LAK on r2SCAN geometries run on amorphous InGaZnO4 (cooled at 270 K/ps), Ga atom (bonded to 4 O; 3.86 Å from the defect) at interstitial H (charge -1; as H on metal; nearest metals Ga at 1.6 Å, Zn at 3.0 Å, In at 3.0 Å, Zn at 3.1 Å and Ga at 3.2 Å) (remark: such values missed their lab check; a learned potential made the glass; usually not the lowest form at this charge; includes a lasting rearrangement of the glass; the sign means little, as η is near 1) finished: quadrupole coupling C_Q of ⁷¹Ga = -18.4 MHz
r2SCAN+rVV10 run on clean Si(001)-2×1, reaction SiH3CH3(g) → SiH2CH3* + H* (dissociative adsorption; SiH2CH3 goes to the Sb atom and H to the Si atom) at the two atoms of one dimer (bare Si and bare Sb), 2.36 nm² cell finished: zero-point correction to the activation barrier (from the adsorbed state) = -0.02 eV, zero-point correction to the transition-state energy (relative to the separated reactants) = 0.00 eV, zero-point correction to the adsorption energy before reaction = 0.02 eV, zero-point correction to the reaction energy (from the separated reactants to the product) = 0.03 eV
DFT-LDA run on rutile-phase TiO2 containing 2 Al in place of Ti and 1 vacant O site per 12 formula units, one quasi-random cell, stress-free, space group P1, the ideal rutile cell's axes a ≤ b, single domain at 0 K and fixed strain (remark: the same calculation in r2SCAN+rVV10 missed its lab check; the cell is polar, so this may be a frozen ferroelectric's response; undoped rutile TiO2 comes out much too soft) finished: lowest principal static permittivity = 79.5, middle principal static permittivity = 138, highest principal static permittivity = 157
r2SCAN+rVV10 run on adsorption system of Mn2(CO)10 on hydroxylated Al2O3(0001) (α phase), 15.3 bridging OH nm^-2, molecular adsorbate, areal density 0.73 nm⁻² finished: deformation energy of the surface = 0.03 eV, deformation energy of the adsorbate = 0.02 eV, interaction energy of the deformed adsorbate and surface = -0.67 eV, nonlocal dispersion term of the adsorption energy = -0.45 eV
harmonic transition-state theory on rev-vdW-DF2 run on Mo(NH2)(HF)F5* → Mo(NH2)F5* + HF* on the Mo/N-terminated β-Mo2N(001) surface (remark: this method missed its lab check on barriers) finished: log10 of the forward rate constant in s⁻¹ (200 °C) = 11.9, log10 of the forward rate constant in s⁻¹ (300 °C) = 12.1, log10 of the forward rate constant in s⁻¹ (400 °C) = 12.3, log10 of the backward rate constant in s⁻¹ (300 °C, per site at unit coverages) = 9.4
DFT (PBEsol) run on molybdenum (Mo) (Im-3m, #229), (523) face, miscut from (211), without reconstruction (remark: not checked against measurements) finished: surface energy = 3.36 J/m² [experimental value: Mo (Im-3m): mean surface energy = 2.6 J/m²]
HSE06 hybrid DFT run on monoclinic zirconium dioxide (P2_1/c, #14), Ga at the Zr position, defect charge of -1 finished: distance from Ga to O (the 7th nearest O) = 2.70 Å, stretching force constant between Ga and O (the 7th nearest O) = -1.8 eV/Å²
r2SCAN-D4//ωB97X-D3(BJ) run on gas-phase dissociation nPrCHO → nPr + HCO, parent molecule: butanal (remark: not checked against measurements) finished: bond dissociation energy at 0 K = 3.27 eV
r2SCAN meta-GGA run on amorphous mixed oxide of indium, gallium and zinc in the atomic proportions 1:3:2, O atom (bonded to 1 In, 1 Ga and 2 Zn; 2.63 Å from the defect) at interstitial H (charge -1; as H on metal; nearest metals Zn at 1.7 Å, Zn at 1.7 Å, Zn at 2.4 Å, Zn at 3.1 Å and In at 3.1 Å) (remark: such values missed their lab check; a learned potential made the glass; usually not the lowest form at this charge) finished: quadrupole coupling C_Q of ¹⁷O = 1.51 MHz, field-gradient asymmetry η = 0.78
DFT (PBEsol) run on diamond-cubic germanium, diffusion of interstitial Ca, path: the lowest for long-range travel, charge +2 (remark: the same calculation in r2SCAN missed its lab check) finished: lowest principal value of the saddle's elastic dipole less the ground state's orientation average (positive if it expands the crystal) = -6.1 eV, middle principal value of the saddle's elastic dipole less the ground state's orientation average (positive if it expands the crystal) = 6.8 eV, highest principal value of the saddle's elastic dipole less the ground state's orientation average (positive if it expands the crystal) = 6.8 eV
scalar-relativistic MP2 run on isolated Mo⁰–Cs⁰ atom pair, lowest electronic state found, head-on collision, vs. center-of-mass energy (remark: not checked against measurements; less sure, as one determinant describes the pair poorly) finished: distance of closest approach (at 1 eV) = 2.487 Å, distance of closest approach (at 3 eV) = 2.154 Å, distance of closest approach (at 10 eV) = 1.824 Å
transition-state theory on ωB97M-V//r2SCAN+rVV10 run on non-crystalline Si3N4 with 4.3 surface NH2 and 4.3 surface NH per square nanometer, H2O adsorbed on a full inhibitor layer of acetylacetone (enol) (bound by Hacac + NH2* → C5H7O2* + NH3; 3.4 per nm²), lateral cell area: 1.16 nm² (remark: r2SCAN+rVV10 missed its lab check on layers' densities and losses; one patch of a glass that a learned potential made; the slab has a lower form) finished: log10 of the rate constant of molecular desorption in s⁻¹ (150 °C) = 12.6
HSE06 hybrid DFT run on bixbyite indium(III) oxide (Ia-3, #206), Au at the In position, +2 charge state, on the S6 indium site finished: on-site force constant of Au (softest direction) = 38.8 eV/Å², on-site force constant of Au (intermediate direction) = 50.0 eV/Å², on-site force constant of Au (stiffest direction) = 50.0 eV/Å²
B2GP-PLYP-D3(BJ)//ωB97X-D3(BJ) run on electron-induced loss of a singly charged chlorine cation from gas-phase CoCl(CO) leaving neutral Co(CO) and 2 free electrons (remark: not checked against measurements) finished: thermochemical threshold energy at 0 K = 17.79 eV
CCSD(T)//ωB97X-D3(BJ) run on gas-phase reaction e + IrS → S⁺ + Ir + 2e (remark: not checked against measurements; some of this molecule's thresholds have a large triples correction; includes a large, rough spin-orbit shift) finished: thermochemical threshold energy at 0 K = 14.46 eV
r2SCAN-D4//ωB97X-D3(BJ) run on Br atom elimination from AlBrI upon gas-phase electron capture to leave the AlI⁻ anion (remark: not checked against measurements) finished: thermochemical threshold energy at 0 K = 2.12 eV
B2GP-PLYP-D3(BJ)//ωB97X-D3(BJ) run on gaseous GaF3(PMe3), name: trifluoro(trimethylphosphine)gallium (remark: not checked against measurements) finished: vertical ionization energy = 10.69 eV, adiabatic ionization energy (the cation is in loosely held pieces) = 9.17 eV, adiabatic electron affinity (the anion is in loosely held pieces) = 0.40 eV, anion vertical detachment energy (the anion is in loosely held pieces) = 3.60 eV
r2SCAN + Landauer transport run on bcc Mo(110) / 3.5 O atoms per nm² / bcc W(110) junction, ordered bottom → top, strained ≤0.3%, close-packed directions in parallel (remark: this method missed its lab check on sharp joins of pure metals; an idealized interface) finished: specific resistance = 0.624 fΩ m², mean electron reflection probability (incident from the lower Mo) = 48.3 %, mean electron reflection probability (incident from the upper W) = 26.1 %, Landauer conductance per area = 0.5965 ×10¹⁵ S/m²
harmonic transition-state theory on rev-vdW-DF2 run on surface reaction SiHCl3* → SiHCl2* + Cl* on the Si-terminated MnP-type RhSi(011) surface (axes b < a < c) (remark: this method missed its lab check on barriers; the path may rise further; only an estimate, as no saddle converged) finished: log10 of the forward rate constant in s⁻¹ (200 °C) = 10.7, log10 of the forward rate constant in s⁻¹ (300 °C) = 11.0, log10 of the forward rate constant in s⁻¹ (400 °C) = 11.2, log10 of the backward rate constant in s⁻¹ (300 °C, per site at unit coverages) = -1.6, log10 of the reaction probability per collision from the gas (300 °C) = -1.0
harmonic transition-state theory on rev-vdW-DF2 run on reaction CoCl2* + SiI3* → CoCl* + SiClI3* on the Co/Si-terminated CoSi(100) surface (remark: this method missed its lab check on barriers; only an estimate, as no saddle converged; further bonds break past the saddle) finished: log10 of the forward rate constant in s⁻¹ (200 °C, per site at unit coverages) = 5.8, log10 of the forward rate constant in s⁻¹ (300 °C, per site at unit coverages) = 7.0, log10 of the forward rate constant in s⁻¹ (400 °C, per site at unit coverages) = 7.9
optB88-vdW//r2SCAN+rVV10 run on bare W(110), reaction Mo(NtBu)2(NMe2)2 → Mo(NtBu)2(NMe2)* + NMe2* (Mo(NtBu)2(NMe2)2 = bis(tert-butylimido)bis(dimethylamido)molybdenum) at a full inhibitor layer of aniline (bound by aniline → C6H6N* + ½ H2; 2.0 per nm²), 1.48 nm² cell (remark: not checked against measurements) finished: reaction energy (from the separated reactants to the adsorbed products) = -0.18 eV
r2SCAN+rVV10 run on clean NiAl(110) slab, Cl atom (bonded to Al and 2 Ni of the surface) of reacted SiHCl3 (split into Cl2HSi (on Ni) and Cl (on Al and Ni)), adsorbate coverage of 1.08 per nm² (remark: other products may be lower) finished: bond length Cl-Al (to the surface) = 2.31 Å, shortest bond length Cl-Ni (to the surface) = 2.43 Å, longest bond length Cl-Ni (to the surface) = 2.52 Å, height above the adsorbate-free surface's top heavy atom = 1.7 Å
r2SCAN meta-GGA run on N on O's site in amorphous In-Ga oxide (In:Ga = 1:5), at an O site originally bonded to Ga at 1.84 Å, Ga at 1.84 Å, Ga at 1.92 Å (remark: a learned potential made the glass; not checked against measurements, and a related check on crystals missed; a single hole may be bound too weakly; one site in one model; includes a lasting rearrangement of the glass) finished: transition level below conduction band (+1/0) = 0.85 eV, transition level above valence band (+1/0) = 1.22 eV
PBE0-D3(BJ)//ωB97X-D3(BJ) run on the gas-phase ion-pair formation e⁻ + ZrCl3Br → ZrCl2Br⁺ + Cl⁻ + e⁻ (remark: not checked against measurements) finished: thermochemical threshold energy at 0 K = 9.08 eV
ωB97X-D3(BJ) run on gaseous SiEt2Cl2, name: dichlorodiethylsilane finished: zero-point energy = 3.715 eV
r2SCAN+rVV10 run on Sr in place of Hf paired with a vacancy of O at the 180° domain wall on (010) in polar orthorhombic (Pca21) Hf0.5Zr0.5O2, with the tetragonal pattern kept and the polar layers in register, cations ordered in planes that alternate along c, charge 0, defect at (0, 0, 0) and (0.25, -0.25, 0.25) of the non-polar parent's cell, 3-fold O site, one defect per 53 Å² of wall, wall moving with oxygen staying in its cation tetrahedron (remark: not checked against measurements; the defect partly reverses its neighbours; the defect changes its form as the wall passes; a layer can be half reversed, so the wall's places are only nominal; the wall slides freely from some places; a lower form on the path isn't counted; a well on the path isn't counted; an upper bound) finished: highest overall climb for the wall to pass the defect (easier direction) = 0.638 eV, highest overall climb for the wall to pass the defect (harder direction) = 1.780 eV
ωB97M-V//ωB97X-D3(BJ) run on SiFI2⁺ + H + 2e⁻ channel in electron ionization of gaseous SiHFI2 (remark: not checked against measurements) finished: thermochemical threshold energy at 0 K = 11.26 eV
r2SCAN+rVV10//rev-vdW-DF2 run on the reaction CH3C(CH)C(CH2)CH3* → CH3C(CH)C(CH)CH3* + H* on Ru(10-11) (remark: not checked against measurements) finished: reaction energy (each species adsorbed separately) = -0.65 eV
r2SCAN-D4//ωB97X-D3(BJ) run on gas-phase dissociative ionization e⁻ + IrCp → Ir + Cp⁺ + 2 e⁻ (remark: not checked against measurements; includes a large, rough spin-orbit shift) finished: thermochemical threshold energy at 0 K = 11.24 eV
CCSD(T)//PBE0-D3(BJ) run on gas-phase reaction Rh(allyl)(chd) + H2 → RhH(chd) + propene, chd: 1,3-cyclohexadiene (remark: not checked against measurements) finished: reaction enthalpy at 298 K = 123.6 kJ/mol
RPBE//rev-vdW-DF2 run on AlH2Cl adsorbed on the Al/Sc-terminated Al3Sc(111) surface (remark: the same calculation in rev-vdW-DF2 missed its lab check; some starts fell apart, so it may be short-lived) finished: adsorption energy (negative if bound) = -1.22 eV, formation energy (against Al(s), HCl(g) and H2(g)) = -1.43 eV
HSE06 hybrid DFT run on monoclinic HfO2 (P21/c), vacancy of Hf, charge -1, spin 1/2, about C1 symmetry, nucleus: O with 1 O at 1.32 Å and 2 Hf at 2.17 to 2.36 Å, 1.32 Å from the atom with the most spin (remark: the state is in doubt) finished: principal ¹⁷O hyperfine value (smallest in size) = 21.2 MHz, principal ¹⁷O hyperfine value (middle in size) = 24.9 MHz, principal ¹⁷O hyperfine value (largest in size) = -143 MHz, core-polarization part of the isotropic ¹⁷O hyperfine coupling = 44.4 MHz